{"compound": "bare NiSi(010), in the setting Pnma, whose b is the shortest axis", "system": "S atom (bonded to 2 Si and Ni of the surface) of adsorbed atomic S, coverage 0.89 per nm²", "method": "PBEsol ΔSCF on r²SCAN+rVV10 geometries", "remark": "its lab check passed, but had no case like this; the thin slab distorts; the surface is metastable, as it has a lower form; a bond of the surface opens", "S 2p3/2 XPS peak position on a Fermi-referenced binding-energy scale calibrated with one measured line [eV]": 161.89}
{"compound": "splitting of chemisorbed CH₃CCH into adsorbed CH₂CCH and a hydrogen adatom on Si-terminated CoSi₂(111)", "method": "harmonic transition-state theory on optB88-vdW//rev-vdW-DF2", "remark": "the same calculation in rev-vdW-DF2 missed its lab check on barriers", "log10 of the rate constant of the forward reaction in s⁻¹ at 200 °C": -1.3, "log10 of the rate constant of the forward reaction in s⁻¹ at 300 °C": 1.1, "log10 of the rate constant of the forward reaction in s⁻¹ at 400 °C": 2.9, "log₁₀(k_−1/s⁻¹), reverse step, per site with θ = 1 for each reacting adsorbate, T = 300 °C": 6.6, "log10 of the reactive sticking probability at 300 °C": 0.0}
{"compound": "gaseous AlCl2(NSi2H6)⁻", "system": "doublet, anion of: dichloro(disilylamido)aluminium", "method": "ωB97X-D3(BJ)", "vibrational zero-point energy [eV]": 1.639}
{"compound": "β-silicon nitride", "space_group": "P6₃/m", "system": "silver interstitial defect, spin state with total moment 1 μB for defect charge -2 and 0 μB for defect charge -3", "method": "HSE06", "remark": "one charge is never the lowest (negative U)", "(2-/3-) thermodynamic transition level above the valence band edge [eV]": 5.23, "(2-/3-) thermodynamic transition level below the conduction band edge [eV]": 0.54}
{"compound": "low quartz (silicon dioxide)", "system": "pair made of nitrogen incorporated on the oxygen sublattice and a fluorine interstitial defect, charge -1, spin 1/2, about C1 symmetry, nucleus: O with 2 Si at 1.61 Å, 3.35 Å from the atom with the most spin", "method": "HSE06", "¹⁷O HFC principal value A_ii (lowest in magnitude) [MHz]": -1.58, "intermediate-magnitude principal value of the ¹⁷O hyperfine tensor [MHz]": -1.61, "¹⁷O principal hyperfine coupling constant (largest in magnitude) [MHz]": -3.83, "core correction A_1c to the ¹⁷O Fermi-contact hyperfine coupling [MHz]": 0.35}
{"compound": "cubic cobalt", "space_group": "Fm3̄m", "system": "free-standing [110] nanowire (d = 0.61 nm), 7-atom repeat unit, axial transport at 300 K", "method": "RPBE on rescaled PBEsol geometries", "remark": "not checked against measurements; a lower magnetic state may have been missed", "ballistic electrical conductance for a chemical potential shift of -0.2 eV [G₀]": 5.98, "ballistic electrical conductance for a chemical potential shift of -0.1 eV [G₀]": 6.82, "ballistic electrical conductance for a chemical potential shift of +0.1 eV [G₀]": 7.03, "ballistic electrical conductance for a chemical potential shift of +0.2 eV [G₀]": 7.05}
{"compound": "gaseous AlF3(py)⁺", "system": "doublet, cation of: trifluoro(pyridine)aluminium", "method": "ωB97X-D3(BJ)", "Al–F distance (center to ligand) [angstrom]": 1.655, "Al-N internuclear distance [angstrom]": 2.080, "smallest angle between two Al–F bonds at the same Al atom [°]": 118, "largest angle subtended at Al by two F atoms [°]": 122, "minimum F-Al-N angle [°]": 93, "maximum F-Al-N angle [°]": 97}
{"compound": "wz-GaN with a cation-site B concentration of 8.33%", "system": "fully relaxed, one Ga₄₄B₄N₄₈ SQS, lowest unconstrained polarization switching pathway found for 48 f.u.", "method": "PBEsol", "remark": "not checked against measurements", "polarization reversal barrier [meV per formula unit]": 109.7}
{"compound": "Al at the coincidence interface of Ru(0001) with Al-terminated α-Al2O3(0001)", "system": "most stable site, solute coverage 1 atom per 0.76 nm², 3:1 coincidence cell, 30° rotation, Al₂O₃ strained -1.6% and -1.6%", "method": "r2SCAN", "remark": "an idealized interface, with no sites tried inside the Al2O3", "shortest Al–O interatomic distance involving the solute [angstrom]": 2.05, "d_min(Al-Al) at the solute [angstrom]": 2.60, "shortest Al–Ru interatomic distance involving the solute [angstrom]": 2.63, "Voronoi volume of the Al solute [Å^3]": 13.4}
{"compound": "bcc Mo(110) / about 10 Å of melt-quenched Ta / bcc Mo(110) junction", "system": "ground state among 2 small samples only, first-named layer at the bottom, close-packed rows parallel across the stack", "method": "r2SCAN", "remark": "this method missed its lab check; a learned potential made the glass; the film has at least partly crystallized; it has moments that may be an artifact", "rigid W_sep at the weakest rigid cut [J/m2]": 4.95, "relaxed work of separation at the weakest rigid cut [J/m2]": 4.64, "rigid work of separation (between the lower Mo and the Ta) [J/m²]": 6.00, "rigid work of separation (between the Ta and the upper Mo) [J/m²]": 6.04}
{"compound": "reactant-side complex (gas-phase ligand exchange, ScCl₃ + SiH₂Cl₂ → ScHCl₂ + SiHCl₃)", "system": "singlet state", "method": "r²SCAN-D4//ωB97X-D3(BJ)", "remark": "not checked against measurements", "ΔH_298 with respect to the isolated reactants [kJ mol⁻¹]": -65.1}
{"compound": "a-In–Ga–Zn–O with cation ratio In:Ga:Zn = 2:1:1", "system": "O atom (neighbours Ga at 1.82 Å (which has 4 O), Zn at 1.91 Å (4 O), In at 2.18 Å (6 O)), undefected host, quenched structure no. 3, broadening width 1 eV, energies corrected to reproduce the experimental peak in ZnO", "method": "LAK with a full core hole on r²SCAN geometries", "remark": "such values missed their lab check; a learned potential made the glass", "oxygen K-edge XAS onset (0.25 Mb cross-section threshold) [eV]": 531.79, "O K-edge absorption centroid position in the 528–548 eV window [eV]": 538.42, "E_peak (O K-edge XAS, peak 1 of 3) [eV]": 534.2, "E_peak (O K-edge XAS, 2nd of 3 peaks) [eV]": 538.1, "energy position of peak 3 of 3 in the O K-edge absorption spectrum [eV]": 546.5}
{"compound": "gaseous Ir(Me-amd)2", "system": "name: bis(N,N'-dimethylacetamidinato)iridium", "method": "ωB97X-D3(BJ)", "length of the shortest bond between central Ir and ligand N [angstrom]": 2.035, "longest Ir–N distance from the central atom to a ligand [angstrom]": 2.041, "smallest angle between two Ir–N bonds at the same Ir atom [°]": 63, "largest angle subtended at Ir by two N atoms [°]": 180}
{"compound": "reactant-side complex (gas-phase ligand exchange, RhF₆ + SiH₂Cl₂ → RhHF₅ + SiHCl₂F)", "system": "quartet spin state", "method": "ωB97X-D3(BJ)", "S_rel (298 K, 1 bar, separated reactants as zero) [J/(mol K)]": -124.9, "fluorine–chlorine interatomic distance for the additional bond joining the reactants [angstrom]": 2.16, "Mayer bond order of the additional F–Cl bond between the two reactants": 0.40, "sum of Hirshfeld charges on the atoms of the first reactant [e]": -0.44, "sum of atomic spin populations over the first reactant": 2.37}
{"compound": "interstitial O atom in the vicinity of the a-Al₂O₃/a-InGa₃Zn₂O₈ interface", "system": "site in a-InGa₃Zn₂O₈ at 1.6 Å from interface no. 2, bound to 1 O in the +2 state and to 2 Ga plus 1 Zn in the -2 state", "method": "HSE06", "remark": "one site in one model; this method missed its lab check", "isotropic 17O hyperfine splitting constant of the atom bearing the most spin density, in the +1 charge state [MHz]": -46.1}
{"compound": "the reaction CH3CH2CH2* → CH3CHCH2* + H* on N/Ti-terminated TiN(100)", "method": "harmonic transition-state theory on r²SCAN+rVV10//rev-vdW-DF2", "remark": "the same calculation in rev-vdW-DF2 missed its lab check on barriers", "log10 of the rate constant of the forward reaction in s⁻¹ at 200 °C": 1.7, "log10 of the rate constant of the forward reaction in s⁻¹ at 300 °C": 3.7, "log10 of the rate constant of the forward reaction in s⁻¹ at 400 °C": 5.1, "log₁₀(k_−1/s⁻¹), reverse step, per site with θ = 1 for each reacting adsorbate, T = 300 °C": 8.8}
{"compound": "gaseous WF2Cl3", "system": "name: trichlorodifluorotungsten", "method": "r²SCAN-D4//ωB97X-D3(BJ)", "remark": "not checked against measurements", "IP_vert [eV]": 8.79, "adiabatic ionisation potential (AIP) [eV]": 8.36, "vertical electron affinity [eV]": 2.37, "EA (adiabatic) [eV]": 2.75, "anion VDE [eV]": 3.11}
{"compound": "interstitial N segregated to the tetragonal MoSi₂(110)/TiN(111) interface with Ti termination of the TiN", "system": "1 solute per 0.71 nm², 4:9 surface unit cell match, twist angle 0.1°, TiN strain 0.9% and 0.6%", "method": "RPBE", "remark": "not checked against measurements; an idealized interface, with no sites tried inside the TiN", "most negative segregation energy from an interstitial site in bulk MoSi₂ (negative if segregation is favoured) [eV]": -3.37}
{"compound": "Y3In5", "space_group": "Cmcm", "system": "r2SCAN structure, axes b < a < c", "method": "r2SCAN", "areal ballistic conductance for transport normal to the (111) plane [×10¹⁵ S/m²]": 0.311}
{"compound": "reaction of HfI₄ with Si₂H₆ to form Hf(SiH₃)I₃ and SiH₃I in the gas phase", "method": "ωB97M-V//ωB97X-D3(BJ)", "remark": "not checked against measurements", "activation enthalpy at 298 K relative to the separated reactants on the singlet surface [kJ mol⁻¹]": 135.7}
{"compound": "(benzene)(1,3-cyclohexadiene)ruthenium adsorbed on Si0.5Ge0.5(100)-(2×1), with one H on each dimer atom", "system": "not dissociated, surface concentration 0.82E14 cm-2", "method": "r²SCAN+rVV10", "remark": "one random arrangement of the alloy; at best metastable, as a reacted form is lower in r2SCAN+rVV10", "Bader charge on the adsorbate (net, positive for electron loss) [e]": 0.00, "shift in the local vacuum level above the surface upon adsorption [eV]": -0.23}
{"compound": "Cu substituting for Ru at the Σ9 (221)[11̄0] symmetric tilt grain boundary in CsCl-type RuAl", "system": "solute on the Ru site 2.9 Å away from the interface plane, boundary area of 0.80 nm² per solute atom", "method": "r2SCAN", "remark": "not checked against measurements", "segregation energy from substitutional solution in the RuAl bulk (negative when the solute is bound) [eV]": -0.18}
{"compound": "AlN(101̄0) with 1 ML NH₂ atop surface Al and 1 ML H atop surface N (one per site)", "system": "band of the rock of CH2 bonded to C and N (mixed with the rock of CH3 bonded to C; rock of CH3 bonded to N; the higher in wavenumber of 2 such; one mode per cell) at the reacting site after the step N-H* + Hf(NEtMe)4 → N-Hf(NEtMe)3* + HNEtMe, 0.9 nm² per periodic cell", "method": "PBEsol", "remark": "the product may have lower forms", "harmonic wavenumber [cm-1]": 1114}
{"compound": "reaction ZrI4* → ZrI3* + I* on Si-terminated ZrSi2(021) (axes c < a < b)", "method": "optB88-vdW//rev-vdW-DF2", "remark": "the same calculation in rev-vdW-DF2 missed its lab check", "activation barrier relative to the adsorbed reactant [eV]": 0.10, "E_TS relative to the gas-phase reactant [eV]": -2.16}
{"compound": "glassy InGaZnO₄", "system": "O atom (bonded to 1 In, 1 Ga and 2 Zn; 3.06 Å from the defect) at an O vacancy (charge 0; the missing O was bonded to 1 Ga and 2 Zn; nearest metals Ga at 1.5 Å, Zn at 1.5 Å, Zn at 2.2 Å, Ga at 3.2 Å and Ga at 3.6 Å)", "method": "LAK on r²SCAN geometries", "remark": "such values missed their lab check; a learned potential made the glass", "¹⁷O quadrupole coupling C_Q (eQV_zz/h) [MHz]": -2.50}
{"compound": "Al adatom on Al-terminated θ-CuAl2(211)", "system": "ideal bulk truncation, energetically most favorable termination", "method": "r2SCAN", "remark": "this method missed its lab check on pure metals' adatoms; this ideal face wouldn't be stable in equilibrium", "diffusion barrier E_m along [1̄11] [eV]": 0.78, "migration barrier perpendicular to [1̄11] [eV]": 1.00}
{"compound": "the gas-phase dissociative ionization e⁻ + TiMeCl → TiMe + Cl⁺ + 2 e⁻", "method": "PBE0-D3(BJ)//ωB97X-D3(BJ)", "remark": "not checked against measurements", "reaction threshold energy from thermochemistry at 0 K [eV]": 17.84}
{"compound": "the gas-phase reaction Sr(allyl)2 → Sr(allyl) + allyl", "method": "r²SCAN-D4//PBE0-D3(BJ)", "remark": "not checked against measurements", "bond dissociation enthalpy at 298 K [kJ mol⁻¹]": 221.5}
{"compound": "Si3N4 on the polar faces of Al0.25Ga0.75N", "system": "mean line of the regular N atoms inside the amorphous Si3N4 in a stack", "method": "PBEsol ΔSCF on HSE06 geometries", "remark": "one small model of the interface; includes this model's interface dipole", "N 1s core-level binding energy with respect to the valence band maximum of Al₀.₂₅Ga₀.₇₅N, calibrated against one experimental line [eV]": 396.05}
{"compound": "gaseous ZrCl(NH2)3", "system": "name: triamidochlorozirconium", "method": "ωB97M-V//ωB97X-D3(BJ)", "remark": "not checked against measurements", "IP_vert [eV]": 9.64, "adiabatic ionisation potential (AIP) [eV]": 8.68}
{"compound": "adsorbed CH₃C(N)CHO on Cu(111)", "method": "rev-vdW-DF2", "shortest adsorbate-to-substrate N–Cu bond distance [angstrom]": 1.93, "shortest adsorbate-to-substrate O–Cu bond distance [angstrom]": 2.03, "max. C-H bond length (adsorbate) [angstrom]": 1.11, "longest intra-adsorbate C-C bond length [angstrom]": 1.50, "adsorbate C–N bond length [angstrom]": 1.33, "adsorbate C–O bond length [angstrom]": 1.26}
{"compound": "bare W(110) surface", "system": "reaction AlMe2(OiPr) → AlMe(OiPr)* + Me* (AlMe2(OiPr) = isopropoxodimethylaluminium) at a full inhibitor layer of acetic acid (bound by AcOH → C2H3O2* + ½ H2; 7.4 per nm²), less one molecule per cell,, in-plane cell area 1.48 nm²", "method": "r²SCAN+rVV10", "remark": "not checked against measurements; from a constrained structure, not a true saddle; the inhibitors move aside, over an unknown barrier", "ΔE‡ relative to the separated reactants [eV]": 0.81, "E_TS − E_IS, with the adsorbed state as initial state (IS) [eV]": 1.27, "transition-state destabilization by the inhibitor (positive if raised), inhibited minus uninhibited surface at their respective best sites [eV]": 3.80}